compound	symmetry	case	theory	remark	result
clean W(110) surface	-	band of the wag of CH2 bonded to C and S (mixed with the rock of CH3 bonded to C; one mode per cell) at the reacting site after the step EtSH → SEt* + H* (EtSH dissociates at a bond to H), 1.1 nm² cell	DFT-PBEsol	not checked against measurements; the product may have lower forms	infrared band strength per cell for out-of-plane polarisation 7.9 km/mol
AlN	P63mc, No. 186	periodically ordered alloy containing 1 Y_Al per 4 Al lattice sites, wurtzite structure, neutral Al3YN4 cell of symmetry P3m1, Y fills whole (0001) planes, in tension along [0001], other stresses relaxed	DFT (r2SCAN)	the cell distorts with no load, and only one orientation of that was followed; a plane has slipped, so the cell is no longer wurtzite	transverse strain perpendicular to the loading direction and to [2-1-10] at 1% tensile strain -0.2 %; transverse strain perpendicular to the loading direction and to [2-1-10] at 2.5% tensile strain -0.4 %; transverse strain perpendicular to the loading direction and to [2-1-10] at 5% tensile strain -0.8 %; transverse strain perpendicular to the loading direction and to [2-1-10] at 7.5% tensile strain -1.1 %; transverse strain perpendicular to the loading direction and to [2-1-10] at 10% tensile strain -1.2 %; transverse strain perpendicular to the loading direction and to [2-1-10] at 12.5% tensile strain -1.3 %
hydroxylated alpha-Al2O3 (0001) carrying 15.3 × 10¹⁴ bridging OH/cm²	-	band of the O-H stretch of OH bonded to two Al (the lower in wavenumber of 2 such; 3 modes per cell) at the reacting site before the step Ru(dmbd)(CO)3 → Ru(dmbd)(CO)2* + CO (dmbd = 2,3-dimethylbutadiene), 1.4 nm² cell	r2SCAN+rVV10	such values missed their lab check in r2SCAN+rVV10	harmonic freq. (intensity-weighted avg.) 3806 cm^-1; Morse-estimated fundamental ν01 3619 cm^-1; ω_harm (D in place of H) 2769 cm^-1
otherwise clean 2×2-reconstructed GaAs(111)A	-	reaction AsH3(g) + Cl* → AsH2* + HCl(g) (exchange with a surface group; the molecule's H atom bonds to the surface group's Cl atom, and the rest of the molecule stays on the surface) at a surface Ga atom, a neighbouring As bears H, 1.66 nm² cell	r2SCAN+rVV10	-	TS distance between the H and Cl atoms that become bonded 1.50 Å; d(As–H) at the TS (bond cleaved) 2.05 Å; d(Ga–Cl) at the TS (bond cleaved) 2.46 Å; lower limit of the transition-state imaginary frequency 462 cm^-1
the reaction MoN(PF3)3* → MoN(PF3)2* + PF3* on Mo/N-terminated β-Mo2N(001)	-	-	optB88-vdW//rev-vdW-DF2	the same calculation in rev-vdW-DF2 missed its lab check; the program warned about an electronic state	ETS − EIS, with the adsorbed reactant as initial state 0.67 eV
aqueous cleavage of the Si-O bond of Si(OH)3-OAs(OH)2 (a cluster model of arsenic-doped oxide) by HF2⁻ with NH4⁺	-	3 further explicit waters, etchant at 1 mol/L, its parts already together, associative path	PBE0-D3(BJ)/SMD//B3LYP-D4	this method missed its lab check; in ωB97M-V/SMD it lies below a neighboring minimum, so is no barrier from that side	Gibbs energy ΔG of the Si–O bond-breaking transition state TS3 at 25 °C referenced to infinitely separated reactants 33.4 kJ/mol
a-InGaZnO (In:Ga:Zn = 2:3:1)	-	Ga atom (bonded to 5 O; 3.28 Å from the defect) at an O vacancy (charge 0; the missing O was bonded to 2 In and 1 Ga; nearest metals Ga at 1.5 Å, In at 2.4 Å, In at 2.5 Å, Zn at 2.9 Å and Ga at 2.9 Å)	LAK on r2SCAN geometries	such values missed their lab check; a learned potential made the glass	C_Q(⁷¹Ga) 21.6 MHz
gas-phase dissociation Zr(NCO)(NMe2)3⁻ → Zr(NCO)(NMe2)2⁻ + NMe2	-	-	ωB97M-V//ωB97X-D3(BJ)	not checked against measurements	ΔE_diss(0 K) 3.42 eV
BP	F-43m, No. 216	(111) surface plane, 18.3 Å slab, cut between atomic planes 1.96 Å apart, with B outermost on one side and P on the other, reconstructed in a cell of 3.21 × 5.55 Å	DFT (r2SCAN)	may depend on the slab's thickness	vacuum work function (on the side cut with B outermost) 5.20 eV; vacuum work function (on the side cut with P outermost) 5.47 eV
(2×1)-reconstructed Si0.5Ge0.5(100) surface with each dimer atom terminated by one hydrogen atom	-	etch step (*Ge)(*Si)Ge(OH)2 + H2O(g) → (*Ge)Ge(OH)3 + *SiH (H2O breaking the Ge-Si back bond; once the site has reacted with 1 H2O), at the Ge that starts bonded to O at 1.79, O at 1.80, Si at 2.40 and Ge at 2.44 Å, whose 2.40 Å bond breaks, 1.22 nm² cell	rev-vdW-DF2//r2SCAN+rVV10	not checked against measurements; one random arrangement of the alloy	adsorption energy E_ads before reaction (negative = exothermic) -0.48 eV; ΔE (separated reactants → product) 0.05 eV
ScAl	Pm-3m	Cd on Sc's site, rich limits set by the pure elements or spontaneous vacancies, ignoring other compounds	PBEsol on r2SCAN geometries	not checked against measurements	heat of solution of bulk cadmium at the Sc-rich limit 1.17 eV; heat of solution of bulk cadmium at the Al-rich limit 0.24 eV
As3≡Ga• dangling bond near the HfO2/GaAs(110) interface	-	1.0 Å into the GaAs from interface 2, the lower (110) face of GaAs against HfO2, total charge 0, reaction: Ga• + H2O → Ga-OH + H	r2SCAN+rVV10	one path at one site in one model; the released atom ends up bonded, not free; not checked against measurements	backward barrier 0.85 eV
stibnite Sb2S3	Pnma	interstitial W	hybrid DFT (HSE06)	a lower state may be missing; spin-orbit coupling matters here, and is left out; less sure for a partly filled d or f shell; an unsure finite-size correction; this method missed its lab check	transition level ε(6+/5+) measured from the VBM 0.55 eV; transition level ε(6+/5+) measured down from the CBM 1.29 eV
chlorinated m-HfO2(-111), Cl areal density 9.2 × 10¹⁴ cm⁻²	-	reaction Hf(CH3COO)2* + Cl* + CH3COOH(g) → Hf(CH3COO)3* + HCl(g) at a top Hf atom (originally bonded to 4 O and 3 Cl), 1.31 nm² cell	RPBE//r2SCAN+rVV10	not checked against measurements; includes the strain of a crowded layer; may include a rearrangement of the surface	ligand uptake energy (negative = exothermic) -0.28 eV
near-interfacial O_i defect in an a-Al2O3/a-SiO2 stack	-	4.7 Å into the amorphous Al2O3 from interface 1, bonded to 2 Al + 1 O at charge +1, bonded to 3 Al at charge -2, Fermi level at the VBM of amorphous Al2O3, against O2 molecules	hybrid DFT (HSE06)	one site in one model; includes a wider rearrangement of the stack; the defect moves or rebonds away from this site; not converged with the cell's size; its depth differs with its charge; not checked against measurements	E^f (q = -2) 4.28 eV
amorphous Ga-Zn oxide (Ga:Zn = 2:1)	-	Ga atom (bonded to 4 O; 2.23 Å from the defect) at interstitial H (charge +1; as a hydroxyl; nearest metals Ga at 2.2 Å, Ga at 2.4 Å, Ga at 2.6 Å, Ga at 3.1 Å and Zn at 3.3 Å)	LAK on r2SCAN geometries	such values missed their lab check; a learned potential made the glass	C_Q(⁷¹Ga) -11.1 MHz